formula & space group & system & method & remark & net magnetic moment of the simulation cell (spin only) [Bohr magnetons] & largest single-site spin moment (m$_{max}$) [Bohr magnetons] \\
\hline
AlGaBAs$_3$ & Cm & neutral B self-interstitial (B$_{\mathrm{i}}$), simulation box of 36 atoms & TASK & doubtful & 0.018 & 0.013 \\